Calculated properties

LAK on r²SCAN geometries predicts that magnesium-doped Si3Ge (P-4m2) containing 7.5×10²⁰ cm⁻³ of substitutional Mg_Ge (6.25% of that sublattice) (chemically ordered alloy, periodic neutral impurities, r2SCAN lattice of the undoped host, spin-orbit coupling neglected) (remark: not checked against measurements; its carriers are neither clearly free nor bound) has a change in CBM energy due to doping, with the host atom cores as reference of 0.101 eV, a spectral weight P_Km(k) of the conduction band edge state of 90 %, a proportion of the CBM wavefunction residing on Mg of 1.0 % and a difference in conduction band edge energy between spin channels (minority minus majority) of 0.026 eV.
DFT (r2SCAN) predicts that Cd-substituted BP (F-43m, 1.56% Cd occupancy on the B site, 6.7×10²⁰ cm⁻³) (periodic charge-neutral doping, pristine r2SCAN lattice constants, SOC not included) (remark: not checked against measurements; its carriers are neither clearly free nor bound) has a change in CBM energy due to doping, with the host atom cores as reference of 0.034 eV, a spectral weight P_Km(k) of the conduction band edge state of 96 % and a proportion of the CBM wavefunction residing on Cd of 1.1 %.
HSE06 on r²SCAN geometries predicts that 3C-SiC (space group F-43m) doped with 1.5×10²¹ cm⁻³ Zn occupying 3.12% of the C sites (periodic charge-neutral doping, pristine r2SCAN lattice constants, SOC not included) (remark: not checked against measurements) has a change in CBM energy due to doping, with the host atom cores as reference of 0.092 eV, a spectral weight P_Km(k) of the conduction band edge state of 94 %, a proportion of the CBM wavefunction residing on Zn of 3.7 % and a difference in conduction band edge energy between spin channels (minority minus majority) of 0.031 eV.